DFT results

Task: estimate the r2SCAN result for Zr4AgIn3 [I4/mmm].
Answer: density ρ 7.94 g/cm3, energy relative to competing phases 25 meV per atom, cohesive energy per atom 4.43 eV atom⁻¹ and density of states at the Fermi energy 0.84 per eV per atom

Q: What does r2SCAN give for CrCoAs [P-62m]?
A: The enthalpy of formation is -0.22 eV atom⁻¹.

Q: What does r2SCAN give for a (1 1 0)-oriented La2SbO surface [P4/nmm]?
A: The surface energy σ is 0.76 J/m2.

Task: estimate the r2SCAN result for perovskite PbRuO3 [Pnma].
Answer: calculated bandgap 0.00 eV

Q: What does r2SCAN give for an interstitial O atom in Hf3Al3C5 [P63/mmc]?
A: The change in cell volume induced by one extra oxygen atom is 8.7 Å3 and the net cell magnetic moment change ΔM for one added O atom is 0.00 μ_B.

Q: What does HSE06 give for beta-Sr2SiO4?
A: The minimum vertical separation between the two lowest conduction bands near the CBM (HSE06, up to 5 eV) is 1.03 eV.

Q: What does the study of a defect (r²SCAN+rVV10, against HSE06's band edges) give for an interstitial Be atom in W2NCl9 [P21/c]?
A: The defect formation energy for a midgap Fermi level, minimized over the allowed atomic chemical potentials is 0.37 eV and the midgap interstitial formation energy E_form relative to the elemental phase is -2.86 eV.

Task: estimate the r²SCAN+rVV10, against HSE06's band edges result for Hg-site Cu in Ag2HgGeTe2S2 [C2].
Answer: energy of the defect's acceptor level (E_VBM = 0) 0.07 eV and deepest defect energy level (above the VBM or below the CBM, whichever is closer) 0.07 eV

Q: What does r2SCAN give for a (1 0 0)-oriented Sr3Ga2O6 surface [P21]?
A: The surface energy σ is 0.69 J/m2.

Task: estimate the r2SCAN result for Zn2Mn3O8 [P63mc].
Answer: magnetic moment per atom 0.69 μB per atom

Task: estimate the r2SCAN result for a (1 1 2)-oriented D022 TiAl3 surface.
Answer: ΔE_ads(CO) at the r²SCAN level -1.606 eV

Q: What does r²SCAN+rVV10 give for K2PbBi2 [C2/m]?
A: The density ρ is 6.18 g/cm3, the energy relative to competing phases is 13 meV per atom and the cohesive energy per atom is 2.40 eV atom⁻¹.